Calculated properties

According to GFN1-xTB (tight binding), ZrS3 in P21/m (+0.75% uniaxial strain along [100]) (remark: doubtful: it relaxed to a cell whose proportions differ from the given one's by over 8%) has a calculated Eg (direct) of 1.171 eV. In the lab, unstrained ZrS3 (ZrSe3 type, P21/m) shows a smallest direct gap of 2.57 eV (single crystal, E perpendicular to b, optical absorption).
According to rVV10, BaBi₂Te₄ in R3̄m has an electron effective mass m* of 0.13 m_e.
According to r²SCAN, Sc₃Co₂Ga in P4/mmm has a calculated electronic band gap of 0.00 eV.
At the PBE0-1/3 level, BaSrInRh₃O₈ in R3m shows a C44 of 11.41 GPa, a highest Gamma-point phonon wavenumber of the calculated cell of 629.9 1/cm and a Poisson's ratio from the Hill-averaged bulk and shear moduli of 0.383.
According to r²SCAN, AgSn in I4₁/amd has a volume of 21.7 Å3/atom.
At the r²SCAN level, SrPt₂ZnMg in I4̄m2 shows an electron-phonon resistivity at 300 K of 11.0 μΩ·cm.
According to GGA-PBEsol, Nb₃Mo₃RuCu in Pmm2 has an electronic density of states near the Fermi level (within about 0.2 eV) of 0.868 states/eV per atom, a modulus of rigidity (Hill average) of 91.78 GPa, an E_Hill of 243.6 GPa, a Poisson's ratio from the Hill-averaged bulk and shear moduli of 0.327, a polycrystalline longitudinal elastic wave velocity vl of 6.043 km s⁻¹ and a polycrystalline transverse sound velocity of 3.063 km s⁻¹.
According to MACE-MPA-0+D3(BJ) (machine-learned potential), AlAsGeSe in P3m1 (remark: without LO-TO splitting) has an ω_max(Γ) of 383 1/cm.
At the M06-2X level, Hg₆S₃Se₂Te in P31m shows a calculated electronic band gap of 2.35 eV.
At the r²SCAN level, Nb2TiMo in Fm-3m (on the lattice of Nb2WMo) shows an electronic density of states near the Fermi level (within about 0.2 eV) of 1.451 states/eV per atom, a ⟨vF⟩ of 4.518 10⁵ m/s, an orientationally averaged unscreened plasma frequency of 7.615 eV and a direction-averaged ρλ of 4.510 10⁻¹⁶ Ω m².
According to r2SCAN+rVV10, PdTe₅ in Cmmm (at p = 1.5 GPa) has a unit-cell parameter a of 4.039 Å, a lattice parameter b of 14.24 Å, a c of 5.928 Å, a crystal density of 7.249 g/cm3, a ⟨dNN⟩ of 2.850 Å and a ⟨d⟩ from the Pd site to its 6 NNs of 2.801 Å.
According to r²SCAN, AuCaBi in F-43m has an electronic density of states near the Fermi level (within about 0.4 eV) of 0.117 states/eV per atom.